First-principles data

Task: estimate the rev-vdW-DF2 result for the reaction Ru(cod)(CO)2* → Ru(CO)2* + cod* on Ru(0001) (cod: 1,5-cyclooctadiene) (remark: this method missed its lab check; a much lower path may exist; DFT didn't follow the whole path; the saddle is mainly another motion than the bond's breaking).
Answer: activation barrier from the adsorbed reactant 1.90 eV

Q: What does r²SCAN+rVV10//rev-vdW-DF2 give for Mo(NH2)Cl4* → Mo(HCl)(NH)Cl3* on the Mo/N-terminated β-Mo2N(001) surface (remark: the same calculation in rev-vdW-DF2 missed its lab check; may include the slab's own magnetism)?
A: The activation barrier from the adsorbed reactant is 1.97 eV.

Q: What does optB88-vdW//rev-vdW-DF2 give for the dissociation of adsorbed N2H4 into adsorbed NH2NH and H on NH-precovered Rh(211) (9.4 NH per nm²) (A = 1.07 nm²) (remark: the same calculation in rev-vdW-DF2 missed its lab check on clean surfaces' barriers; the surface itself rearranges)?
A: The activation barrier from the adsorbed reactant is 1.02 eV, the reverse activation barrier from the separately adsorbed products is 1.12 eV, the energy of the transition state relative to the gas-phase reactant is 0.25 eV and the energy of the transition state less that on the clean surface, both relative to the gas is 1.23 eV.

Task: estimate the r²SCAN+rVV10//rev-vdW-DF2 result for the reaction Mo(N(CH3)2)2* → Mo(CH3NCH2)(N(CH3)2)* + H* on Mo(111) (remark: the same calculation in rev-vdW-DF2 missed its lab check).
Answer: activation barrier from the adsorbed reactant 0.49 eV

Task: estimate the r²SCAN+rVV10//rev-vdW-DF2 result for the reaction Ir(MeCp)(chd)* → Ir(cyclo[C(CH2)CHCHCHCH])(chd)* + H* on Ir(111) (chd: 1,3-cyclohexadiene) (remark: the same calculation in rev-vdW-DF2 missed its lab check).
Answer: activation barrier from the adsorbed reactant 0.62 eV and energy of the transition state relative to the gas-phase reactant -0.95 eV

Q: What does r²SCAN+rVV10//rev-vdW-DF2 give for CNH* → CN* + H* on Al/Sc-terminated Al3Sc(111) (remark: the same calculation in rev-vdW-DF2 missed its lab check)?
A: The activation barrier from the adsorbed reactant is 1.13 eV.

Task: estimate the optB88-vdW//rev-vdW-DF2 result for the reaction Ti(N(CH3)2)2Cl2* → Ti(CH3NCH2)(N(CH3)2)Cl2* + H* on Al-terminated Al3Ti(110) (remark: the same calculation in rev-vdW-DF2 missed its lab check).
Answer: activation barrier from the adsorbed reactant 1.67 eV and energy of the transition state relative to the gas-phase reactant -0.56 eV

Q: What does rev-vdW-DF2 give for the formation of H* and Si* from SiH* on Si-terminated TiSi2(111) (Strukturbericht C54) (remark: this method missed its lab check)?
A: The activation barrier from the adsorbed reactant is 0.40 eV.

Q: What does RPBE//rev-vdW-DF2 give for AlH(CH3)Br* → AlHBr* + CH3* on Al-terminated Al3Ta(110) (remark: the top lies below the separated reactants or products)?
A: The activation barrier from the adsorbed reactant is 0.54 eV and the energy of the transition state relative to the gas-phase reactant is -0.82 eV.

Task: estimate the r²SCAN+rVV10//rev-vdW-DF2 result for the dissociation step *Ti(NH3)I → *TiI + *NH3 on the (100) facet of TiN terminated by both N and Ti (remark: the same calculation in rev-vdW-DF2 missed its lab check).
Answer: activation barrier from the adsorbed reactant 0.45 eV

Q: What does RPBE//rev-vdW-DF2 give for SiFI2(ads) → SiFI(ads) + I(ads) on Si-terminated TaSi2(10-12)?
A: The activation barrier from the adsorbed reactant is 0.13 eV.

Task: estimate the optB88-vdW//rev-vdW-DF2 result for scission of SiCl3CH2CHCH2* into SiCl2CH2CHCH2* and Cl* on the (100) face of the δ phase of Ni2Si terminated by Ni (axes b < a < c) (remark: the same calculation in rev-vdW-DF2 missed its lab check).
Answer: activation barrier from the adsorbed reactant 0.39 eV and energy of the transition state relative to the gas-phase reactant -1.37 eV